DFT results

The band of the O-H stretch of hydrogen-bonded OH bonded to Si (the lower in wavenumber of 2 such; one mode per cell) at the reacting site after the step Sn-O-H* + HfCl4 → Sn-O-HfCl3* + HCl (earlier: SnCl4 binds at O-H and loses Cl as HCl, then H2O replaces the grafted group's Cl with OH, releasing HCl (three times)) on α-cristobalite SiO2(101) with 4.9 single silanols per nm² (1.6 nm² cell) was studied in r2SCAN+rVV10 (remark: not checked against measurements; the product may have lower forms), where its surface-normal component of the infrared intensity per cell equals 99 km/mol.